Calculated properties

crystal  symmetry  method  result
Al$_{5}$O$_{3}$N$_{3}$  Pmm2  r²SCAN  net moment 0.00 μB/atom
PtZn$_{4}$(111) surface  Im$\bar{3}$m  r²SCAN  surface energy 1.19 J/m2